Computed values

At the v2-sregTM level, cubic Rh7Cd in Fm-3m (same cell size and shape as Rh7In) shows a density of states within about 0.2 eV of the Fermi level of 1.199 states/eV per atom.

At the WC level, hexagonal Au3Cu in P63/mmc shows a density of states within about 0.2 eV of the Fermi level of 0.301 states/eV per atom and an energy relative to the Pm-3m structure of 7.37 meV/atom.

According to HSE, tetragonal Sr2ZrPt3Sb4 in P-4m2 (under biaxial strain of +1.2% in the (001) plane) has a density of states within about 0.2 eV of the Fermi level of 0.349 states/eV per atom.

According to GGA-PBEsol, Sn in P6/mmm has a density of states within about 0.2 eV of the Fermi level of 0.475 states/eV per atom and a mean Fermi velocity of 14.54 10⁵ m/s.

At the LAK level, Nb4B2GeSe in P-6m2 (on the lattice of Nb4B2SnSe) shows a density of states within about 0.2 eV of the Fermi level of 0.374 states/eV per atom.

According to optB88-vdW, monoclinic SrCaPd2Al4Si2 in C2 has a density of states within about 0.2 eV of the Fermi level of 0.280 states/eV per atom.

At the r²SCAN+D3(BJ) level, rhombohedral HfZrVSe6 in R3 (same cell size and shape as HfZrTaSe6) shows a density of states within about 0.2 eV of the Fermi level of 0.352 states/eV per atom, a spin polarisation near the Fermi level of 70.04 % and a largest spin moment on one atom of 1.457 μB.

At the LDA level, orthorhombic Ir4CuPd3 in Fmm2 (same cell size and shape as Ir4CuNi3) shows a density of states within about 0.2 eV of the Fermi level of 0.991 states/eV per atom.

At the GGA-PBEsol level, hexagonal Fe2Ni7 in P-62m (under biaxial strain of -2.4% in the (10-10) plane) shows a density of states within about 0.2 eV of the Fermi level of 0.917 states/eV per atom, a spin polarisation near the Fermi level of -52.01 %, a largest spin moment on one atom of 2.576 μB, an energy relative to the unstrained cell of 16.67 meV/atom and a mean in-plane stress, positive in tension of -10.94 GPa.

At the r²SCAN level, monoclinic MgLa2FeO6 in C2/m (external pressure of 2 GPa) (remark: doubtful: the run may have ended in a false, metastable or unconverged electronic or spin state) shows a density of states within about 0.2 eV of the Fermi level of 0.414 states/eV per atom and a spin polarisation near the Fermi level of -100 %.

At the v2-sregTM level, VFe in P4/mmm (remark: doubtful) shows a density of states within about 0.2 eV of the Fermi level of 1.046 states/eV per atom, a mean Fermi velocity of 3.195 10⁵ m/s, a spin polarisation near the Fermi level of 56.11 % and a largest spin moment on one atom of 1.650 μB. Experiment gives VFe (CsCl type, ordered, Pm-3m) an ordered moment of 1.14 μB (for Fe, approximate, derived from sublattice moments of 80% ordered sample).

At the r²SCAN level, C40 TaSi2 in P6422 (+1.5% biaxial strain in the (0001) plane) shows a density of states within about 0.2 eV of the Fermi level of 0.316 states/eV per atom, an energy relative to the unstrained cell of 8.375 meV/atom and a mean in-plane stress, positive in tension of 6.048 GPa.

According to GGA-PBEsol, Zr3Ir2Cu in Cmmm has a density of states within about 0.2 eV of the Fermi level of 0.621 states/eV per atom.

At the r²SCAN level, BaPtAs2 in Cmcm shows a density of states within about 0.2 eV of the Fermi level of 0.329 states/eV per atom.

At the BEEF-vdW level, rhombohedral La4Ag2CdGa in R-3m shows a density of states within about 0.2 eV of the Fermi level of 1.276 states/eV per atom.

At the r²SCAN+SOC level, tetragonal PtAgCu6 in P4/mmm (remark: doubtful) shows a density of states within about 0.2 eV of the Fermi level of 0.265 states/eV per atom.

At the r²SCAN-L level, monoclinic Cu3Ag3Sn2Bi2 in Pm (remark: doubtful) shows a density of states within about 0.2 eV of the Fermi level of 0.399 states/eV per atom.

At the PBEsol+U level, Gd2AgZn in P4/mmm shows a density of states within about 0.2 eV of the Fermi level of 0.709 states/eV per atom, a mean Fermi velocity of 3.564 10⁵ m/s, a spin polarisation near the Fermi level of 25.77 % and a largest spin moment on one atom of 7.025 μB.

According to LDA, cubic Sc4GeTe3 in Pm-3m (remark: doubtful) has a density of states within about 0.2 eV of the Fermi level of 0.428 states/eV per atom.

At the MS-PBEl level, L12 VRh3 (under biaxial strain of -1.6% in the (001) plane) (remark: doubtful: the average over energy may be far from the value at the Fermi level itself, and can even change the other way) shows a density of states within about 0.2 eV of the Fermi level of 0.504 states/eV per atom.

At the GGA-PBEsol level, tetragonal Ba5Sn in P4/mmm (same cell size and shape as Ba5Ga) (remark: doubtful) shows a density of states within about 0.2 eV of the Fermi level of 1.399 states/eV per atom.

At the MS-B86bl level, rhombohedral Ga4AlN2As3 in R3m shows a density of states within about 0.2 eV of the Fermi level of 0.062 states/eV per atom.

At the GGA-PBEsol level, orthorhombic Zr2Mo2CN3 in Imm2 (under uniaxial strain of -0.5% in the [010] direction) shows a density of states within about 0.2 eV of the Fermi level of 0.438 states/eV per atom, an energy relative to the unstrained cell of 0.544 meV/atom and a uniaxial stress, positive in tension of -2.941 GPa.

According to HISS+SOC, rhombohedral LuNi4Ga2Al in R-3m (under biaxial strain of -1% in the (10-10) plane) has a density of states within about 0.2 eV of the Fermi level of 0.345 states/eV per atom.

At the revTPSS level, tetragonal Zr5Te4 in I4/m (under biaxial strain of -1.5% in the (001) plane) shows a density of states within about 0.2 eV of the Fermi level of 0.584 states/eV per atom.

According to GGA-PBEsol, tetragonal Ta5WMn4 in P4/mmm (external pressure of 6 GPa) has a density of states within about 0.2 eV of the Fermi level of 0.509 states/eV per atom.

According to OFR2, cubic Zr4BN3 in Pm-3m (external pressure of 6 GPa) has a density of states within about 0.2 eV of the Fermi level of 0.309 states/eV per atom.

At the rev-vdW-DF2 level, GeSe3 in P21/m (+1.6% biaxial strain in the (001) plane, other dimensions held) shows a density of states within about 0.2 eV of the Fermi level of 0.065 states/eV per atom, an energy relative to the unstrained cell of 2.273 meV/atom and a mean in-plane stress, positive in tension of 0.930 GPa.

According to SG4, tetragonal ordered LaAs0.8Sb0.2 in I4/mmm (under biaxial strain of +1.5% in the (001) plane) has a density of states within about 0.2 eV of the Fermi level of 0.102 states/eV per atom, an energy relative to the unstrained cell of 6.864 meV/atom and a mean in-plane stress, positive in tension of 2.457 GPa.

At the GGA-PBEsol level, In4NP2Sb in Pm shows a density of states within about 0.2 eV of the Fermi level of 0.193 states/eV per atom.

At the r²SCAN+D3(BJ) level, monoclinic NbZnI4 in C2/m shows a density of states within about 0.2 eV of the Fermi level of 0.746 states/eV per atom.

According to LDA, Hf4AuGeC2 in P-6m2 (-3% biaxial strain in the (0001) plane) has a density of states within about 0.2 eV of the Fermi level of 0.483 states/eV per atom.